Computed values

| compound | system | theory | quadrupole coupling eQVzz/h of ²⁷Al [MHz] | net spin on the atom (in its Voronoi cell) [electrons] |
|---|---|---|---|---|
| AlN | substitutional Fe impurity at the Al site (FeAl), charge 0, spin 5/2, about C3v symmetry, nucleus: Al with 4 N at 1.89 to 1.90 Å, 4.97 Å from the atom with the most spin | DD-PBE0 on HSE06 geometries | 1.90 | 0.001 |